DFT results

cubic CaYCuAg (F-43m, no. 216), on the lattice of CaYAuAg
functional: r2SCAN
mean nearest-neighbour distance: 3.119 angstrom
Cu-site bond length averaged over the 8 nearest neighbours: 3.119 angstrom

rhombohedral BeHg3S2Te2 (R3m, no. 160), on the lattice of BeCd3S2Te2
functional: r2SCAN
mean nearest-neighbour distance: 2.448 angstrom
Hg-site bond length averaged over the 4 nearest neighbours: 2.663 angstrom

ScGaAl2N4 (Pm), -1.5% biaxial strain in the (100) plane, other dimensions held
functional: r2SCAN
mean nearest-neighbour distance: 1.895 angstrom
shortest N nearest-neighbour distance: 1.830 angstrom
longest N–X distance (X = first-shell neighbor): 2.112 angstrom

orthorhombic CaLaSi2 (Cmcm, no. 63), on the lattice of BaLaSi2
functional: r2SCAN
mean nearest-neighbour distance: 2.838 angstrom
Ca-site bond length averaged over the 6 nearest neighbours: 3.405 angstrom

rhombohedral Bi4S3 (R-3m, no. 166), on the lattice of Bi4Se3
functional: r²SCAN+D3(BJ)
mean nearest-neighbour distance: 2.882 angstrom
average distance from the S site to its first coordination shell: 2.908 angstrom

rhombohedral HfNbBN (R3m, no. 160), on the lattice of HfNbCN
functional: PBEsol
mean nearest-neighbour distance: 2.227 angstrom
B-site bond length averaged over the 6 nearest neighbours: 2.256 angstrom

MgCdS2 (P3m1), -3% uniaxial strain along [1-100], other dimensions held
functional: r2SCAN
mean nearest-neighbour distance: 2.450 angstrom
shortest Mg nearest-neighbour distance: 2.427 angstrom
longest Mg–X distance (X = first-shell neighbor): 2.443 angstrom

tetragonal Ag2HgGeSe4 (I-42m, no. 121), on the lattice of K2HgGeSe4
functional: HSE06
mean nearest-neighbour distance: 2.676 angstrom
Ag-site bond length averaged over the 14 nearest neighbours: 3.656 angstrom

tetragonal AgGaSi5 (P4/mmm, no. 123), on the lattice of AgGaAl5
functional: r2SCAN
mean nearest-neighbour distance: 2.783 angstrom
average distance from the Si site to its first coordination shell: 2.790 angstrom

monoclinic Ti2Pt2S6TeSe (Cm, no. 8), on the lattice of Sn2Pt2S6TeSe
functional: r²SCAN+D3(BJ)
mean nearest-neighbour distance: 2.411 angstrom
Ti-site bond length averaged over the 6 nearest neighbours: 2.536 angstrom

trigonal MoPt2Au2 (P-3m1, no. 164), +2% uniaxial strain along [1-100], other dimensions held
functional: r2SCAN
mean nearest-neighbour distance: 2.759 angstrom
shortest Au nearest-neighbour distance: 2.811 angstrom
longest Au–X distance (X = first-shell neighbor): 3.057 angstrom

wurtzite cadmium sulfide, +2% uniaxial strain along [11-20], other dimensions held
functional: r2SCAN
mean nearest-neighbour distance: 2.562 angstrom
shortest S nearest-neighbour distance: 2.562 angstrom
longest S–X distance (X = first-shell neighbor): 2.568 angstrom